{"formula": "orthorhombic Ru-Ga compound RuGa2", "sg": "Fddd", "case": "+2.25% (001) biaxial strain, out-of-plane dimension fixed", "xc": "WC", "theoretical band gap [eV]": 0.2, "experiment": "unstrained RuGa2 (Fddd): band gap 0.42 eV"}
{"formula": "monoclinic MgZn3S2Te2", "sg": "C2", "case": "ε_[100] = -1.6%, uniaxial", "xc": "GGA-PBEsol", "theoretical band gap [eV]": 1.6}